Ga3GeSe3 [R3m] | r²SCAN+rVV10 | B_0: 46 GPa
Rh₂Mo₃O₁₂ [Pbcn] | r²SCAN+U | B_0: 41 GPa
Hf2GeSb [P63/mmc] | r2SCAN | B_0: 115 GPa
Ti2RuBe [P4/mmm] | r2SCAN | B_0: 172 GPa
LiGa₄Al₁₂As₁₆ [I-43m] | r2SCAN | B_0: 69 GPa
Mg₅Cr₇O₁₆ [C222₁] | r2SCAN | B_0: 184 GPa
RaHgTe2 [I4/mcm] | r²SCAN+rVV10 | B_0: 25 GPa
TaW₂ [I4/mmm] | PBEsol | B_0: 286 GPa
GdHS [P-6m2] | r2SCAN | B_0: 94 GPa
RbFe(CO₃)(SeO₃) [R3] | r²SCAN+U+rVV10 | B_0: 47 GPa
YCuSb [P63/mmc] | r2SCAN | B_0: 81 GPa
Na₆O(SO₄)₂ [Fm-3m] | r²SCAN+rVV10 | B_0: 52 GPa
In₄Sn₃O₁₂ [P-1] | r2SCAN | B_0: 181 GPa
Y₂O₂S [P6₃/mmc] | r2SCAN | B_0: 127 GPa
LuOF [R-3m] | r2SCAN | B_0: 160 GPa
Ca₂IrTaO₆ [P2₁/c] | PBEsol | B_0: 191 GPa